First-principles data

Lu2NO (space group Fd-3m) by PBEsol → heat of formation -2.46 eV/atom
CoRhTa4 (space group F-43m) by HSE06 (remark: not the ground state; doubtful) → heat of formation 0.67 eV/atom
PbSe2Te3Zn4 (space group I-4m2) by r2SCAN → heat of formation -0.55 eV/atom
BaHfS3 (space group R-3) by revTPSS → heat of formation -1.86 eV/atom
Mo3V (space group Fm-3m) by SG4 → heat of formation -0.10 eV/atom
CuInLi2 (space group F-43m) by r2SCAN → heat of formation -0.25 eV/atom
Se8TaW3 (space group Imm2) by rev-vdW-DF2 → heat of formation -0.61 eV/atom
CdS3Sn2 (space group I4/mmm) by rVV10 → heat of formation -0.60 eV/atom
HfS12Sn4Zr3 (space group Pm) by HSE06 → heat of formation -1.23 eV/atom
F4MnZn (space group C2/c) by HSE06 → heat of formation -2.64 eV/atom
Pt3Rh2Zn3 (space group C222) by PBEsol → heat of formation -0.28 eV/atom
AsGaO2S (space group P4mm) by MACE-MPA-0 (machine-learned potential) → heat of formation -1.05 eV/atom
Mo3PtS4Te4 (space group R3m) by BEEF-vdW (remark: doubtful: it includes the strain energy of another functional's geometry) → heat of formation -0.46 eV/atom
Ba2CaO6U (space group Fm-3m) by HSE06 → heat of formation -3.23 eV/atom [lab value: Ba2CaO6U (perovskite type): formation enthalpy = -3295.8 kJ/mol (298.15 K, solution calorimetry)]
CsCl-type MnNi by r2SCAN → heat of formation -0.31 eV/atom
Mo3NbTaTi (space group P2_1/m) by PBEsol → heat of formation -0.09 eV/atom